{"formula": "NbN", "sg": "P-6m2", "case": "dissolved Hf, rich limits set by the pure elements or spontaneous vacancies, ignoring other compounds", "xc": "DFT-r2SCAN", "remark": "this method missed its lab check", "Q (V_Nb mechanism, equilibrium, Nb-rich, from the most stable site) [eV]": 6.43, "equilibrium activation energy Q for diffusion via Nb vacancies in the N-rich limit, measured from its lowest-energy site [eV]": 3.78}